1. [Zn(C2H7NO)2(H2O)2]²⁺ complex in water, octahedral, singlet, ligand bound by 2 alcohol OH and 2 amine N, protonated at coordinated alcohol O ×2; ligand, in any protonation state: ethanolamine: B3LYP-D4/C-PCM with no outer waters shortest bond length from Zn to the ligand's amine N 2.100 Å, longest bond length from Zn to the ligand's amine N 2.113 Å, shortest bond length from Zn to the ligand's alcohol OH 2.205 Å, longest bond length from Zn to the ligand's alcohol OH 2.233 Å, shortest Zn–OH2 bond length 2.154 Å, maximum Zn–O(water) bond length 2.171 Å